DFT (r2SCAN) run on MgGa2S4 (space group Imma) finished: net spin moment = 0.0 Bohr magnetons per atom
DFT (r2SCAN) run on La3Al2O7 (space group I4/mmm) finished: net spin moment = 0.0 Bohr magnetons per atom
DFT (r2SCAN) run on SnTaNbO6 (space group Cc) finished: net spin moment = 0.0 Bohr magnetons per atom
DFT (r2SCAN) run on stannite-type Cu2HgGeS4 finished: net spin moment = 0.0 Bohr magnetons per atom